Computed values

Ba₄OP [P2/m, no. 10]
functional: r²SCAN
mean distance from the O site to its 6 nearest neighbours: 2.863 Å

HfSbZn₂ [I-4m2, no. 119]
functional: rSCAN
density of states within about 0.2 eV of the Fermi level: 0.331 states/eV per atom
mean Fermi velocity: 5.891 10⁵ m/s

Pt5SiP [P4/mmm]
functional: r²SCAN
density: 16.46 g/cm³
mean distance to the nearest neighbour: 2.523 Å
lattice constant a: 3.884 Å
lattice constant c: 6.919 Å
mean distance from the Pt site to its first shell of neighbours: 2.731 Å

Al₃CoSn₂Y₃ [P-62m, no. 189]
functional: MS-B86bl
density of states within about 0.2 eV of the Fermi level: 0.312 states/eV per atom

NbRu₂Ta₃ [Amm2, no. 38]
functional: HSE06
formation energy: -0.41 eV/atom

SrEuIr4Ge4 [Cmmm]
functional: HSE06
calculated band gap: 0.00 eV

ClILi₂ [I-42d, no. 122], +3% biaxial strain in the (001) plane
functional: evGW0@PBEsol
calculated smallest direct gap: 6.752 eV

Br₂FTl₃ [Immm, no. 71]
functional: r²SCAN
volume: 31.2 Å³/atom